compound	symmetry	theory	result
ordered Au3In0.5Ga0.5	P4/mmm	r²SCAN	ρλ along the worst axis 10.0 ×10⁻¹⁶ Ω m²
CaMg2Ir	Pnma	r²SCAN	reflectivity at 450 nm 53 %; reflectivity at 550 nm 55 %; reflectivity at 633 nm 57 %; reflectivity at 650 nm 57 %